DFT results

crystal & symmetry & case & theory & remark & ω_max(Γ) [cm-1] \\
\hline
La-Ta-Nb-Au compound La2TaNb3Au4 & C222 & - & DFT-HSE06 & without LO-TO splitting & 189 \\
CaCu2Se2 (calcium copper selenide) & P-3m1 & - & SevenNet-0 (machine-learned potential) & without LO-TO splitting & 191 \\
RbPtH2 (rubidium platinum hydride) & Cmcm & - & DFT-r2SCAN & without LO-TO splitting & 1717 \\
NbWV2Ge2 (niobium tungsten vanadium germanide) & P4mm & - & DFT-HSE06 & without LO-TO splitting & 350 \\
IrCo7 & Fm-3m & - & DFT-r2SCAN & without LO-TO splitting & 277 \\
diindium sulfide & Cmcm & biaxial ε∥ = -4.5%, (001) plane & vdW-DF-C09 & without LO-TO splitting & 222 \\
NaTaN2 (sodium tantalum nitride) & I-42d & - & DFT-PBEsol & doubtful; without LO-TO splitting & 972 \\
CaPtPb2O6 (calcium platinum lead oxide) & Cmmm & under uniaxial strain of +4.5% in the [100] direction, other dimensions fixed & MACE-MPA-0 (machine-learned potential) & without LO-TO splitting & 505 \\
In2ZrF6 & P-3m1 & -1.2% biaxial strain in the (0001) plane & rVV10 & without LO-TO splitting & 548 \\
NaLiBe2Sb2 (sodium lithium beryllium antimonide) & P-3m1 & - & DFT-PBEsol & without LO-TO splitting & 484 \\
LaPtZn & P63/mmc & - & SevenNet-l3i5 (machine-learned potential) & doubtful: it relaxed to a cell whose proportions differ from the given one's by over 8%; without LO-TO splitting & 171 \\
Ba-Rh-Sn compound BaRh2Sn & R-3m & ε_[0001] = -0.75%, uniaxial & DFT-PBEsol & without LO-TO splitting & 216 \\